{"compound": "ScAuO2", "space_group": "R-3m, #166", "method": "PBEsol+U", "hole effective mass mh* harmonically averaged over directions [m0]": 0.375, "G_Hill [GPa]": 42.62, "VRH-averaged elastic modulus E [GPa]": 117.2, "elastic tensor component C11 [GPa]": 219.9, "elastic tensor component C12 [GPa]": 80.58}
{"compound": "BaCa3Te4", "space_group": "P4/mmm, #123", "method": "MVS", "hole effective mass mh* harmonically averaged over directions [m0]": 0.407}
{"compound": "NiSc2S4", "space_group": "C2/m, #12", "method": "optB86b-vdW", "remark": "not the ground state", "hole effective mass mh* harmonically averaged over directions [m0]": 0.947, "highest spin magnetic moment among all atomic sites [μB]": 1.234}
{"compound": "Zn2AlBiO6", "space_group": "R3", "method": "DFT-PBEsol", "hole effective mass mh* harmonically averaged over directions [m0]": 2.170, "G_Hill [GPa]": 47.51, "VRH-averaged elastic modulus E [GPa]": 129.6, "elastic tensor component C11 [GPa]": 295.6, "elastic tensor component C12 [GPa]": 137.8}
{"compound": "Cu2Sc2SO3", "space_group": "Cm, #8", "method": "optPBE-vdW", "hole effective mass mh* harmonically averaged over directions [m0]": 1.000}
{"compound": "MgSc2Te4", "space_group": "R-3m, #166", "method": "rVV10", "hole effective mass mh* harmonically averaged over directions [m0]": 0.583, "G_Hill [GPa]": 20.11, "VRH-averaged elastic modulus E [GPa]": 50.44, "elastic tensor component C11 [GPa]": 75.23, "elastic tensor component C12 [GPa]": 20.67}
{"compound": "GaScGe2O7", "space_group": "C2, #5", "method": "DFT (LDA)", "remark": "doubtful", "hole effective mass mh* harmonically averaged over directions [m0]": 1.457}
{"compound": "PbCdSSe", "space_group": "P63mc, #186", "method": "BEEF-vdW", "hole effective mass mh* harmonically averaged over directions [m0]": 0.908}